Calculated properties

Within r2SCAN+rVV10, the band of the Ge-Si stretch of SiH2 bonded to Cl and Ge (one mode per cell) at the reacting site after the step SiH2Cl2(g) → SiH2Cl* + Cl* (at two bonded surface atoms (bare Si and bare Ge)) on otherwise hydrogen-covered silicon (110) face (simulation cell of 1.3 nm²) (remark: the product may have lower forms; less sure, as it couples to atoms that were held) is found to have a ν̃_harm of 328 1/cm and a harmonic wavenumber ν̃ of the deuterated analogue (D instead of H) of 316 1/cm.
Within r2SCAN+rVV10, a rearranged fluorinated (-111)-oriented monoclinic HfO<sub>2</sub> surface with F, after adsorption of 3.1 × 10¹⁴ HF molecules/cm² (cell area 1.31 nm²) (remark: a rebuilt layer, which a real surface needn't reach; from a provisional projection) is found to have an initial average ICOHP of the back bonds to fluorine and oxygen left intact by the modification, for surface hafnium that binds 1 of the introduced fluorine atoms of -4.10 eV and an ICOHP averaged over the intact back bonds from surface Hf carrying 1 added F to its F and O neighbors, after modification of -4.08 eV.
Within HSE06, a platinum substitutional in cubic C (space group Fd-3m, No. 227) (net magnetization 2 μB (q = 0), 3 μB (q = -1), metastable geometry for q = 0) is found to have a (0/-) thermodynamic transition level above the valence band edge of 3.69 eV and a (0/-) thermodynamic transition level below the conduction band edge of 1.60 eV.
Within RPBE//r2SCAN+rVV10, I-covered Ge(100) at 12.5 I atoms/nm², starting from the clean p(2×2) buckled-dimer surface (cell area 1.28 nm²) (remark: a lower structure may exist; a rebuilt layer, which a real surface needn't reach; r2SCAN+rVV10 missed its lab check on level shifts) is found to have a vacuum-level shift ΔE<sub>vac</sub> from the unmodified surface, with the slab-interior potential as reference of 0.96 eV.
Within CCSD(T)//ωB97X-D3(BJ), the gas-phase ligand exchange RhF6 + GeH4 → RhHF5 + GeH3F (remark: not checked against measurements; a large T1 diagnostic; a species has a lower, rearranged form) is found to have a ΔH<sub>r</sub>(T = 298 K) of -95.9 kJ/mol.
Within PBEsol, the band of the symmetric Hf-Cl stretch of Cl bonded to Hf (one mode per cell) at the reacting site after the step HfCl4 → HfCl3* + Cl* on clean monoclinic WO<sub>3</sub>(001) surface (simulation cell of 1.1 nm²) (remark: not checked against measurements; the product may have lower forms; less sure, as it couples to atoms that were held; rough, from few k-points) is found to have an I<sub>IR</sub> per cell (in-plane, x + y) of 8.3 km/mol.
Within r2SCAN+rVV10, a C atom (in a molecule with no bond to the surface; bonded to 3 H and Si; C-Si 1.87 Å) of intact adsorbed SiMe3(OEt) on (2×2)-O_hcp/Ru(0001) at θ_O = 0.25 (adsorption density 0.99 nm⁻²) is found to have a minimum C–H bond length of 1.09 angstrom, a length of the longest carbon–hydrogen bond of 1.12 angstrom and a height h above the top non-H atom of the adsorbate-free slab of 1.5 angstrom.
the Langmuir–Hinshelwood step NH* + O* → OH* + N* on Co/Si-terminated CoSi<sub>2</sub>(110) was studied in r2SCAN+rVV10//rev-vdW-DF2 (remark: the same calculation in rev-vdW-DF2 missed its lab check), where its activation energy E<sub>a</sub> (reference: reactants adsorbed separately) equals 1.49 eV.
Gallium at the niobium position in tetragonal N3 Nb4 (space group I4/mmm, No. 139) (energetically preferred site among the inequivalent ones) was studied in PBEsol on r2SCAN geometries (remark: not checked against measurements), where its defect formation energy of dissolved Ga, chemical potentials fixed by bulk Ga and bulk Nb equals 2.75 eV.
Within rev-vdW-DF2, Br loss from SiBrI<sub>3</sub>* to give SiI<sub>3</sub>* and Br* on the Si-terminated (10-11) facet of hexagonal-phase MoSi<sub>2</sub> (remark: not checked against measurements; the surface itself rearranges; an adsorbate has partly split) is found to have a ΔE of reaction with adsorbates at infinite separation of -1.60 eV.
Within r²SCAN, a Zn atom (bonded to 4 O; 2.64 Å from the defect) at an O vacancy holding two H (charge +2; as one H on metal and a hydroxyl; the missing O was bonded to 2 In and 1 Zn; nearest metals In at 1.8 Å, Zn at 2.5 Å, Zn at 2.7 Å, In at 2.8 Å and Zn at 3.2 Å) in amorphous In-Ga-Zn oxide (In:Ga:Zn = 2:1:2) (remark: such values missed their lab check; a learned potential made the glass; the structure isn't a minimum in HSE06; includes a lasting rearrangement of the glass) is found to have a ⁶⁷Zn quadrupole coupling C_Q (eQV_zz/h) of -25.0 MHz and a η (EFG) of 0.18.
Sn at the CSL interface of Ru(0001) with two graphene layers (interfacial area of 0.82 nm² per solute, 13:16 surface-cell matching, rotated 13.9°, strains of -1% and -1% applied to the graphene) was studied in RPBE+D4 (remark: the same calculation in r2SCAN missed its lab check; an idealized interface, with no sites tried inside the graphene; its dispersion energy is unsure; its electronic state is unsure), where its Rice-Wang cohesion enhancement per segregant atom on the graphene fracture face (negative values indicate embrittlement) equals 3.84 eV.
regular Si-O bond near the a-Al<sub>2</sub>O<sub>3</sub>/a-SiO<sub>2</sub> interface (0.4 Å into the amorphous Al2O3 from interface 1, total charge 0, reaction: Si-O + HF → Si-F + H-O) was studied in HSE06 (remark: one path at one site in one model; an end point may not be fully relaxed; not checked against measurements), where its relative energy of the transition state (zero: separated neutral site and HF gas molecule) equals 1.70 eV and its final-state energy, E<sub>FS</sub>, with the bare neutral site and HF in the gas phase as the energy zero equals 0.92 eV.
GaN(10-10) passivated by one NH<sub>2</sub> on each outermost Ga and one H on each outermost N, after replacing 2.0 NH<sub>2</sub> per nm² by Cl (cell area 0.99 nm²) was studied in RPBE//r2SCAN+rVV10, where its vacuum-level shift ΔE<sub>vac</sub> from the unmodified surface, with the slab-interior potential as reference equals 0.81 eV.
Within HSE06 on r2SCAN geometries, an O atom (bonded to 1 In and 3 Zn; 3.10 Å from the defect) at an O vacancy holding two H (charge +2; as one H on metal and a hydroxyl; the missing O was bonded to 2 In and 1 Zn; nearest metals Zn at 1.9 Å, In at 2.0 Å, In at 2.0 Å, In at 3.2 Å and Zn at 3.9 Å) in amorphous In-Zn oxide (In:Zn = 1:2) (remark: such values missed their lab check; a learned potential made the glass) is found to have a ¹⁷O quadrupolar coupling constant C_Q of 2.77 MHz.
the SiH<sub>2</sub>Cl<sub>2</sub>* → SiH<sub>2</sub>Cl* + Cl* step on Co/Si-terminated CoSi(100) carrying 2.6 preadsorbed acetylacetonate (acac) ligands per nm² (1.56 nm² cell, acac: acetylacetonate) was studied in r2SCAN+rVV10//rev-vdW-DF2 (remark: the same calculation in rev-vdW-DF2 missed its lab check on clean surfaces' barriers; the barrier may be too low, as DFT didn't follow the whole path; the slab's lower magnetic state isn't used), where its E<sub>a</sub>,rev (from separately adsorbed products) equals 1.45 eV and its energy of the activated complex relative to the reactant in the gas phase equals 0.25 eV.